Computed values

- Ca2Cs2AsSb (P4mm), on the lattice of Cs2Sr2AsSb: PBEsol+D3(BJ)+U+SOC CBM effective mass 0.20 m0
- C2H4O2SSe (Pc), at 1.5 GPa: r2SCAN+D3(BJ) CBM effective mass 0.92 m0
- ZrHfSi2O8 (Cm), on the lattice of HfZrTi2O8: r2SCAN CBM effective mass 1.88 m0
- hexagonal WO3 (P6/mmm), +3.38% shear strain between [1-100] and [0001]: AM05 CBM effective mass 0.23 m0 [expt.: unstrained WO3 (P21/c): electron mass = 0.9 m_e (298 K, approximate value)]
- NaAg2AlF6 (Fm-3m): GLLB-SC CBM effective mass 0.56 m0
- In2Sc2Al3N7 (I4/mmm), +1.5% biaxial strain in the (001) plane: r2SCAN CBM effective mass 0.37 m0
- Sn2ZrGe3Se12 (P1): PBEsol CBM effective mass 1.13 m0
- Al3In3P2As4 (P3m1), -1.5% biaxial strain in the (0001) plane: PBEsol CBM effective mass 0.06 m0